Simulation summary

r²SCAN run on CuNiCr4Se8 (F-43m), neutral Cu vacancy, Cu-rich finished: formation energy E_f = 1.0 eV